{"formula": "ScIn6Sn", "sg": "#123", "xc": "r2SCAN meta-GGA", "net spin moment [μB/atom]": 0.00}
{"formula": "Zn5BeSe4Br4", "sg": "#35", "xc": "HSE06 hybrid DFT", "net spin moment [μB/atom]": 0.00}
{"formula": "BaAgCuSiTe4", "sg": "P31", "xc": "r2SCAN meta-GGA", "net spin moment [μB/atom]": 0.00}
{"formula": "Lu3Pt4", "sg": "#148", "xc": "r2SCAN meta-GGA", "net spin moment [μB/atom]": 0.00}
{"formula": "Sc2Mg12N3", "sg": "R-3m", "xc": "DFT (PBEsol)", "net spin moment [μB/atom]": 0.00}
{"formula": "LaPd2Cd3", "sg": "P6/mmm", "xc": "r2SCAN meta-GGA", "net spin moment [μB/atom]": 0.00}
{"formula": "SrFeP2O7", "sg": "#14", "xc": "r2SCAN+U", "net spin moment [μB/atom]": 0.00}
{"formula": "MgH2", "sg": "Pa-3", "xc": "HSEsol", "net spin moment [μB/atom]": 0.00}